Simulation summary

Task: estimate the PBEsol result for SrCu₂Ga intermetallic in #166 (under uniaxial strain of -1% in the [0001] direction).
Answer: DOS near E_F (about ±0.2 eV) 0.487 states/eV per atom, average v_F 6.120 10⁵ m/s, total energy per atom referenced to zero strain 0.634 meV per atom and uniaxial stress (tension positive) -0.904 GPa

Q: What does PBEsol give for lead zirconium hafnium oxide (Pb₂ZrHfO₆) in #123?
A: The calculated minimum direct band gap is 2.364 eV.

Q: What does PBEsol give for Al₆P₅As in #115 (under 1 GPa)?
A: The lattice parameter a is 3.879 angstrom, the length of lattice vector c is 16.44 angstrom, the crystal density is 2.629 g/cm³, the average nearest-neighbor distance is 2.370 angstrom, the shortest center-to-vertex distance in the P coordination polyhedron is 2.365 angstrom and the longest P–neighbour distance in the first coordination sphere is 2.366 angstrom.

Task: estimate the LDA result for Ge₂SSe in #38.
Answer: wavenumber of the lowest-lying optical phonon at the Brillouin zone centre (negative if imaginary) -127.7 1/cm